First-principles data

Compound; Space group; System; Functional; Shortest interatomic distance to Ti at the core in charge state 0 [Å]; Löwdin atomic charge of Ti at the dislocation core (defect charge state 0) [e]; Hirshfeld magnetic moment of Ti at the dislocation core in charge state 0 [Bohr magnetons]; Distance of the lowest-energy site from the dislocation core centre, charge state 0 [Å]; Percentage excess in Voronoi volume, in the pristine core, at its preferred site in charge state 0 [%]
Ge; Fd-3m; interstitial Ti at the 30° Shockley partial, Burgers vector 1/6⟨112⟩, line along ⟨110⟩, glide plane (111), core structure: glide set, with its core atoms paired along the line, one defect per 16.1 Å of line; r2SCAN meta-GGA; 2.47; 0.72; 1.21; 1.7; 0.7